{"compound": "zinc germanium dinitride (ZnGeN2)", "space_group": "#26", "method": "r²SCAN", "net magnetic moment [μB per atom]": 0.00}
{"compound": "SrCaZr2O6", "space_group": "#26", "method": "r²SCAN", "net magnetic moment [μB per atom]": 0.00}
{"compound": "ScSe2", "space_group": "#12", "method": "r2SCAN+rVV10", "net magnetic moment [μB per atom]": 0.00}
{"compound": "Ta2MoO6", "space_group": "#136", "method": "r²SCAN", "net magnetic moment [μB per atom]": 0.00}
{"compound": "Cu5S2Cl3", "space_group": "#8", "method": "r²SCAN", "net magnetic moment [μB per atom]": 0.00}
{"compound": "Nd4NiSi3O13", "space_group": "#173", "method": "r²SCAN", "remark": "4f moments left out; the magnetic order is undecided", "net magnetic moment [μB per atom]": 0.10}
{"compound": "MgMnTeO6", "space_group": "#163", "method": "HSE06", "net magnetic moment [μB per atom]": 0.00}
{"compound": "ScZr3N", "space_group": "#221", "method": "r²SCAN", "net magnetic moment [μB per atom]": 0.00}
{"compound": "Te5Se", "space_group": "#139", "method": "r2SCAN+rVV10", "net magnetic moment [μB per atom]": 0.00}
{"compound": "BaRuO4", "space_group": "#14", "method": "r²SCAN", "net magnetic moment [μB per atom]": 0.00}
{"compound": "CsRb2TlRe4Te10", "space_group": "#146", "method": "r2SCAN+rVV10", "net magnetic moment [μB per atom]": 0.00}
{"compound": "Fe2N", "space_group": "P-3m1", "method": "r²SCAN", "net magnetic moment [μB per atom]": 0.00, "lab value": "Fe2N (ζ, Pbcn): saturation moment per atom 0.033 μB"}
{"compound": "Si2OS3", "space_group": "#5", "method": "r2SCAN+D4", "net magnetic moment [μB per atom]": 0.00}
{"compound": "zinc(II) sulfide (ZnS)", "space_group": "#194", "method": "HSE06", "net magnetic moment [μB per atom]": 0.00}
{"compound": "Ni3As", "space_group": "#139", "method": "PBEsol", "net magnetic moment [μB per atom]": 0.00}
{"compound": "BaN4", "space_group": "#62", "method": "r²SCAN", "net magnetic moment [μB per atom]": 0.00}
{"compound": "YSnGe", "space_group": "#63", "method": "rev-vdW-DF2", "net magnetic moment [μB per atom]": 0.00}
{"compound": "TiTaC2", "space_group": "#166", "method": "r²SCAN", "net magnetic moment [μB per atom]": 0.00}
{"compound": "Cu2CdSnSe2S2", "space_group": "#5", "method": "r²SCAN", "net magnetic moment [μB per atom]": 0.00}
{"compound": "Mg5Zn2Se7", "space_group": "#156", "method": "r2SCAN+rVV10", "net magnetic moment [μB per atom]": 0.00}
{"compound": "orthorhombic molybdenum hemicarbide", "method": "LDA", "net magnetic moment [μB per atom]": 0.00}
{"compound": "SrCuSi", "space_group": "P63/mmc", "method": "r²SCAN", "net magnetic moment [μB per atom]": 0.00}
{"compound": "LuS2", "space_group": "#14", "method": "vdW-DF3-opt2", "net magnetic moment [μB per atom]": 0.00}
{"compound": "Tl2TiWO6", "space_group": "#74", "method": "HSE06", "net magnetic moment [μB per atom]": 0.00}